DFT results

Na3Mo4O12 (P4/mmm); r2SCAN; volume per atom: 12.0 A^3/atom
Br4 Cs2 Pd1 (P4/mmm); HSEsol; volume per atom: 41.1 A^3/atom
Li1 O4 Sc1 Ti1 (P4322); r2SCAN; volume per atom: 11.2 A^3/atom
Ce1 Ir1 Si3 (I4mm); r2SCAN; volume per atom: 17.6 A^3/atom